HfTi3O8 (P-4m2), neutral Hf vacancy, 48-atom cell; PBEsol; mean outward shift of the defect site's first shell of neighbours 0.176 Å; largest shift of a host atom 0.545 Å
La4As3N (Pm-3m, No. 221); MACE-MPA-0 (machine-learned potential); elastic Debye temperature 300.0 K
(010)-oriented TiGeO4 surface (Cmmm, No. 65), 13.0 Å thin film; PBE; ionization energy 7.75 eV
bismuth(III) telluride (R-3m, No. 166); PBE+D3(BJ); lattice constant a 4.390 Å; lattice constant c 30.25 Å; density 7.902 g/cm³; mean distance to the nearest neighbour 3.102 Å; mean distance from Te to its 3 nearest neighbours 3.125 Å; vs measured: a = 4.386 Å (tetradymite type), density 7.73 g/cm³ (tetradymite)